First-principles data

Th3U2Pd2Pt13 (space group P4/mmm) by r2SCAN+rVV10 → mean atomic volume 18.1 A^3/atom
LiVCl3 (space group R3c) by r2SCAN+U → mean atomic volume 19.7 A^3/atom
CaCN2 (calcium cyanamide) (space group Pnnm) by AFQMC on cohesion (with the RPA's size correction) → AFQMC atomization energy per atom 5.70 eV/atom, correlation share of E_coh 37 %
CaTh2I6 (space group C2/m) by r2SCAN+rVV10 → mean atomic volume 38.6 A^3/atom